## AgCu$_{3}$Si$_{2}$Se$_{6}$ (#1)
DFT-PBEsol results
Cu$_{2}$SiSe$_{3}$–Ag$_{2}$SiSe$_{3}$ mixing energy (Cm endmembers as reference): 5.564 meV atom⁻¹